First-principles data

We ran rev-vdW-DF2 on a sheet of PbTiTe3 in R3m, #160 (2 ML) and found that its vacuum work function is 5.13 eV.

We ran PBE+D3(BJ) on P substituting for S in NbWS2Se2 in P-6m2 (1 in 8) and found that its ΔE_sub is 1.59 eV.